DFT results

## As replacing one Ni atom in the topmost atomic layer of the Ni-terminated (100) surface of δ-Ni2Si, cell edges b₀ < a₀ < c₀
RPBE on rescaled rev-vdW-DF2 geometries results
remark: the same calculation in rev-vdW-DF2 missed its lab check on pure metals; metastable, as the impurity lies lower away from the site
ΔE_seg (this site minus the equivalent site at 4.4 Å depth): -2.87 eV

## a-InGaZnO (In:Ga:Zn = 4:2:3), H atom (neighbours Ga at 1.58 Å (which has 3 O), Zn at 1.96 Å (3 O); nearest O at 2.59 and 2.81 Å) at an O vacancy holding one H (charge +1; as H on metal; the missing O was bonded to 1 In, 1 Ga and 2 Zn; nearest metals Ga at 1.7 Å, Zn at 2.1 Å, In at 2.5 Å, Zn at 2.8 Å and Zn at 3.5 Å)
LAK on r2SCAN geometries results
remark: such values missed their lab check, which had only other elements; a learned potential made the glass
²H quadrupole coupling constant C_Q: 0.076 MHz
η (EFG): 0.26

## AlN(0001), with NH2 on three in four of the top Al atoms and NH3 on the rest, reaction N-H* + Ru(EtCp)(dmpd) → N-Ru(dmpd)* + EtCpH (Ru(EtCp)(dmpd) = (2,4-dimethylpentadienyl)(ethylcyclopentadienyl)ruthenium), 1.00 nm² cell
optB88-vdW//r2SCAN+rVV10 results
remark: r2SCAN+rVV10 missed its lab check on barriers; crowded by its periodic images; the polar slab has an unscreened field
activation energy Ea referenced to the adsorbed state: 3.13 eV
transition-state energy relative to the separated reactants: 2.15 eV

## aqueous conversion of [Cd(NO3)(OH)(H2O)4] (distorted octahedral, singlet, ligand bound by 1 O) to [Cd(NO3)(OH)(H2O)2] (trigonal bipyramidal, singlet, ligand bound by 2 O), balanced by liquid water; ligand, in any protonation state: nitrate
PBE0-D3(BJ)/SMD//B3LYP-D4 with no outer waters results
remark: not checked against measurements
standard Gibbs free energy change at 25 °C: -15.0 kJ/mol